Computed values

r2SCAN+rVV10 predicts that one HCl molecule in organosilicate glass (SiCOH) with CH3/Si = 2/3 (Si₂₇C₁₈O₄₅H₅₄ model) (at the migration bottleneck of one glass model, centred 1.39 Å from the nearest atom before gas insertion, tightest contact 1.99 Å from guest H to host O) (remark: not checked against measurements; the glass is a bond-switching model) has a permeation energy barrier ΔE_perm (top of the easiest pathway through the glass, with the free gas as zero) of 0.44 eV, an overall diffusion barrier along the optimal minimum-energy path (MEP) through the glass, referenced to the lowest-energy site of 0.85 eV and a ΔE_ZPE for the barrier to permeation of 0.06 eV.
PBE0-D3(BJ) on r2SCAN+rVV10 geometries predicts that one CO2 molecule in amorphous Si₄O₅N₂ network (at the bottleneck of one simulation cell, within a ring of 8 Si, 4 N and 4 O, centered 1.93 Å from the nearest atom of the unperturbed glass, shortest contact C···O 2.29 Å) (remark: not checked against measurements; a learned potential made the glass; for the intact gas, which may also react with the glass) has a permeation energy barrier ΔE_perm (top of the easiest pathway through the glass, with the free gas as zero) of 2.79 eV and an overall diffusion barrier along the optimal minimum-energy path (MEP) through the glass, referenced to the lowest-energy site of 3.05 eV.
PBE0-D3(BJ) on r2SCAN+rVV10 geometries predicts that one Ar atom in amorphous sp²-BN (at the diffusion-path bottleneck for a single cell, surrounding ring of 8 B and 8 N, nearest atom of the undisturbed glass 1.28 Å from the centre, closest gas–glass pair Ar–B at 2.43 Å) (remark: not checked against measurements; the glass is a bond-switching model; bonds of the glass change) has a permeation energy barrier ΔE_perm (top of the easiest pathway through the glass, with the free gas as zero) of 3.27 eV and an overall diffusion barrier along the optimal minimum-energy path (MEP) through the glass, referenced to the lowest-energy site of 3.47 eV.
r2SCAN on r2SCAN+rVV10 geometries gives one He atom in amorphous Al₂SiO₅ network (at the bottleneck of one simulation cell, within a ring of 3 Al, 2 Si and 5 O, centered 1.78 Å from the nearest atom of the unperturbed glass, shortest contact He···O 2.06 Å) (remark: not checked against measurements; a learned potential made the glass) a permeation energy barrier ΔE_perm (top of the easiest pathway through the glass, with the free gas as zero) of 1.12 eV.
r2SCAN on r2SCAN+rVV10 geometries predicts that one H2 molecule in amorphous SiO2 of ordinary density, built by bond switching (at one cell's bottleneck, in a ring of 8 Si and 8 O atoms, centred 2.12 Å from the nearest atom of the undisturbed glass, closest contact H to O 2.41 Å) (remark: the same calculation in r2SCAN+rVV10 missed its lab check on average over such films; the glass is a bond-switching model) has a permeation energy barrier ΔE_perm (top of the easiest pathway through the glass, with the free gas as zero) of 0.40 eV and an overall diffusion barrier along the optimal minimum-energy path (MEP) through the glass, referenced to the lowest-energy site of 0.43 eV.
r2SCAN on r2SCAN+rVV10 geometries gives one CO molecule in amorphous hydrogenated carbon (a-C:H) containing 36 at.% hydrogen (C₉₆H₅₄ model) (bottleneck of one supercell, 17-atom C ring, centered 1.63 Å from the nearest atom of the pristine host, shortest guest–host distance 2.03 Å for O···H) (remark: not checked against measurements; the glass is a bond-switching model; for the intact gas, which may also react with the glass) a permeation energy barrier ΔE_perm (top of the easiest pathway through the glass, with the free gas as zero) of 2.01 eV and an overall diffusion barrier along the optimal minimum-energy path (MEP) through the glass, referenced to the lowest-energy site of 1.93 eV.
r2SCAN+rVV10 predicts that one H2 molecule in amorphous Al₃O₃N network (at the bottleneck of one simulation cell, within a ring of 5 Al, 1 N and 4 O, centered 1.59 Å from the nearest atom of the unperturbed glass, shortest contact H···O 1.40 Å) (remark: not checked against measurements; a learned potential made the glass; for the intact gas, which may also react with the glass) has a permeation energy barrier ΔE_perm (top of the easiest pathway through the glass, with the free gas as zero) of 1.93 eV, an overall diffusion barrier along the optimal minimum-energy path (MEP) through the glass, referenced to the lowest-energy site of 1.90 eV and a ΔE_ZPE for the barrier to permeation of 0.20 eV.
r2SCAN+rVV10 gives one CH4 molecule in amorphous SiBCN with 8% H (modelled as Si28B24N54C8H10) (at one cell's bottleneck, in a ring of 3 Si, 4 B, 1 C and 6 N atoms, centred 1.37 Å from the nearest atom of the undisturbed glass, closest contact H to H 1.90 Å) (remark: not checked against measurements; the glass is a bond-switching model; for the intact gas, which may also react with the glass) a permeation energy barrier ΔE_perm (top of the easiest pathway through the glass, with the free gas as zero) of 2.78 eV, an overall diffusion barrier along the optimal minimum-energy path (MEP) through the glass, referenced to the lowest-energy site of 3.24 eV and a ΔE_ZPE for the barrier to permeation of 0.17 eV.